{"formula": "Zn₄Mg₂SSe₅", "sg": "#156", "xc": "PW91", "volume [Å³/atom]": 24.0}
{"formula": "ZnCoOTe", "sg": "#160", "case": "+1% (0001) biaxial strain", "xc": "optB86b-vdW", "density of states within about 0.2 eV of the Fermi level [states/eV per atom]": 0.513, "mean Fermi velocity [10⁵ m/s]": 2.356}